At the rigid-ion Morse (force field) level, Sr3ZnO4 in Pm-3m (remark: without LO-TO splitting) shows an ω_max(Γ) of 485 cm-1. At the DFT (PBEsol) level, ScInAlN₃ (scandium indium aluminum nitride) in Imm2 shows a volume per atom of 11 A^3/atom.